Simulation summary

| compound | case | theory | remark | Ti 2p3/2 BE (vs. E_vac of the adsorbate-free surface, one-point calibration to experiment) [eV] |
|---|---|---|---|---|
| TiO₂(001) (anatase, hydroxylated, terminal OH at 4.7 nm⁻²) | surface Ti atom (bonded to 6 O; 1.5 Å below the adsorbate-free surface's top heavy atom) beside intact adsorbed Si(nPr)Cl3, θ = 0.78 nm⁻² | r2SCAN ΔSCF on r2SCAN+rVV10 geometries | its lab check passed, but had no case like this; the real surface's full reconstruction is left out; its calibration, in a metal, may not carry over; less sure, as electrons probably drifted into a level that the hole pulls down; less sure for a transition metal in a compound | 463.33 |